| compound | space group | method | remark | result |
|---|---|---|---|---|
| LiPaO3 (001) surface | No. 71 | r²SCAN+rVV10 | perhaps lowered by a distortion | surface energy per unit area 0.8 J/m2 |
| CaCu2S2 | No. 164 | hybrid DFT (HSE06) | - | calculated E_g 2.4 eV |
| Sr3V2O8 | No. 166 | DFT (r2SCAN) | - | E_f -3.1 eV/atom |
| Cu2HfI6 | No. 147 | hybrid DFT (HSE06) | - | calculated E_g 2.2 eV |
| Ge: the Ge(001) surface with 3 P and 3 H added, structure aaebde | - | Our DFT code (PBEsol) | - | E_rel (start = 0) -0.10 eV |
| La2Ru2Al | No. 71 | DFT (r2SCAN) | - | average volume per atom 22 Å³/atom |
| ⅓ As + ⅓ H + ⅓ NH2 on the Si face of 3C-SiC(111) at −3% strain | - | VASP (HSE06) | - | surface ionization potential 5.09 eV |
| tetragonal Ruddlesden-Popper Sr3Hf2O7 | I4/mmm | DFT (r2SCAN) | - | net magnetization 0.0 μB per atom |